compound	symmetry	case	functional	Y RMS thermal displacement per Cartesian direction at 298 K from PBEsol [angstrom]
Y3AlBr3	Pm-3m	element: Y	PBEsol, harmonic	0.092
Y3InBr3	Pm-3m	element: Y	PBEsol, harmonic	0.101